1. wurtzite AlN [P6_3mc], oxygen dopant on a nitrogen site, q = 0, S = 1/2, approximate Cs symmetry: HSE06 hybrid DFT (remark: this charge is never the stable one) spin population summed over all Al atoms 0.59 electrons, spin population summed over all N atoms 0.30 electrons, spin population summed over all O atoms 0.11 electrons